Simulation summary

Calculations on NiAs-type IrSn with r2SCAN + spin-orbit coupling (remark: not checked against measurements) yield a (ρ₀λ)_a, constant mean free path of 10.1 ×10⁻¹⁶ Ω m², a c-axis ρ₀λ figure of merit in the constant-mean-free-path approximation of 15.6 ×10⁻¹⁶ Ω m² and a directionally averaged resistivity–mean free path product, constant-λ approximation of 11.4 ×10⁻¹⁶ Ω m².
Calculations on gaseous CoI (name: cobalt monoiodide) with ωB97M-V without VV10//ωB97X-D3(BJ) yield a total dipole moment of 4.92 D.
Calculations on an I atom (bonded to Zr; one of 4 alike) of intact adsorbed ZrI4 on α-cristobalite SiO2 (101) with silanol number αOH = 4.9 nm⁻² (single silanols) (coverage = 0.61/nm2) with r2SCAN on r2SCAN+rVV10 geometries yield a ground-state Bader charge of I of -0.47 e, a final-state Bader charge of I, including the core-hole charge of 0.14 e, a number of electrons gained by the adsorbate on core-hole formation from Bader analysis, which overestimates the charge transfer of 0.07 and a highest minus lowest initial-state I 3d5/2 core-level shift (CLS) among like atoms of 0.32 eV.
Calculations on O_i in amorphous InGaZnO4 with a low mass density of 4.75 g/cm³ (peroxide-type site, coordination in charge state 0: O_a (Zn 1.92 Å, In 2.20 Å), O_b (In 2.14 Å, In 2.31 Å), Fermi level: CBM, reference: ½O2) with DD-PBE0 (remark: a learned potential made the glass; not checked against measurements, and a related check on crystals missed; a single hole may be bound too weakly; one site in one model; includes a lasting rearrangement of the glass) yield a charged-state formation energy (q = -1) of -0.18 eV.
With RPBE//rev-vdW-DF2, we obtain for the reaction BCl* + H* → HCl* + B* on W(110) (remark: the path may rise further; only an estimate, as no saddle converged; the top lies below the separated reactants or products) a transition-state energy relative to the separately adsorbed reactants of 0.36 eV.
With LC-ωPBE-D3(BJ)/SMD//B3LYP-D4, we obtain for the splitting of the silicon model compound SiH2(OH)-Si(SiH3)3 at the Si-Si bond by the HF2⁻ anion in water (plus 3 explicit H2O, etchant conc. 1 M, proceeding associatively) (remark: this method missed its lab check) a relative Gibbs energy of the pre-reactive complex (25 °C, separated reactants as zero) of 21.2 kJ/mol, a G_rel of the 1st TS (Si–F formation with 2-fold H transfer, 25 °C, separated reactants as reference) of 50.6 kJ/mol, a ΔG of the first intermediate (adduct) vs. separated reactants at 25 °C of 30.8 kJ/mol, a free energy of the second transition state (Si–Si bond breaking) with respect to the isolated reactants at 25 °C of 53.1 kJ/mol, a relative Gibbs energy ΔG of INT2 (bond cleaved, incoming group bound to the central atom, 25 °C, separated reactants as zero) of 39.4 kJ/mol and a ΔG(TS3, H transfer) vs. separated reactants at 25 °C of 49.4 kJ/mol.
With r2SCAN+rVV10, we obtain for the reaction MoCl5 → MoCl4* + Cl* at a full inhibitor layer of methanethiol (bound by MeSH → CH3S* + ½ H2; 6.2 per nm²) on clean TiN(100) (cell footprint 1.78 nm²) (remark: not checked against measurements; other bonds change too) an adsorbed-product state energy with respect to the isolated reactants of -2.75 eV.
With r2SCAN ΔSCF on r2SCAN+rVV10 geometries, we obtain for a surface Ti atom (bonded to H and 8 Si, and to C of the adsorbate; level with the adsorbate-free surface's top heavy atom) beside intact adsorbed AlEt3 on bare C54-TiSi2(001) (coverage 0.64 per nm²) (remark: its lab check passed, but had no case like this; the thin slab distorts; the surface is metastable, as it has a lower form) a Ti 2p3/2 relative binding energy (substrate line set to zero) of 0.54 eV, a Ti 2p3/2 initial-state shift vs. the substrate line of 0.93 eV and a final-state (screening) contribution to the Ti 2p3/2 binding energy shift from the substrate line of -0.39 eV.